Compound, Space group, Case, Theory, Remark, Formation energy E_f [eV]
Ge1 La3 N1, "C2/m, #12", "neutral lanthanum vacancy (14-fold site), relative to the pure elements, supercell of 30 atoms", PET-MAD-S 1.6 (machine-learned potential), -, 1.2
Cr3As, Pm-3n, "neutral C interstitial, 32-atom cell, from the pure elements", r2SCAN, doubtful, 4.0